Simulation summary

When H2CdO2 (Cm, #8) (uniaxial [100] strain of -2%) is calculated with DFT-PBE, the calculated smallest direct gap is 1.748 eV.